Calculated properties

Calculations on BiLa₂SbO₈ (I4̄) with SevenNet-0 (machine-learned potential) (remark: doubtful: the cell and its end members may not have kept one structure) yield a ΔE_mix vs. I41/a LaBiO₄ and I41/a LaSbO₄ of 12.10 meV per atom.